TiNb4TaC6 (P1), P substituting for C (next to 3 Nb, 1 Ta and 2 Ti), 1 in 18 by optB88-vdW -> N(E) within ~0.4 eV of E<sub>F</sub> 0.346 states/eV per atom
As4 Ca2 Ni3 Ti1 (C222), As-site P (site 2 of 3), substituted fraction x = 1/12 by PBEsol -> N(E) within ~0.4 eV of E<sub>F</sub> 0.488 states/eV per atom
hcp Fe (P63/mmc), Co substituting for Fe, 1 in 36 by r²SCAN+rVV10 -> N(E) within ~0.4 eV of E<sub>F</sub> 0.955 states/eV per atom, spin polarisation near the Fermi level -72.86 %, total magnetization of the cell 97.01 Bohr magnetons, largest on-site spin moment 2.845 Bohr magnetons
Nb3WSe8 (Cm) by OFR2 -> N(E) within ~0.4 eV of E<sub>F</sub> 0.566 states/eV per atom